First-principles data

| Compound | Space group | measured | Functional | Result |
|---|---|---|---|---|
| zinc blende NbN | - | NbN (phase not stated): formation enthalpy -236.4 kJ/mol (298.15 K) | revPBE | heat of formation -0.80 eV/atom |
| MgBi2TiO6 | R-3, no. 148 | - | vdW-DF | calculated direct band gap 2.282 eV |